Simulation summary

Within HSE06, a monoclinic CuSn2GaO4(100) slab (#12) (5.6 Å thick film) is found to have a calculated Eg (direct) of 3.327 eV. Within HSE12, an ultrathin sheet of rhombohedral silicon monophosphide (#160) (2-layer) is found to have a valence band maximum below the vacuum level of 6.1 eV.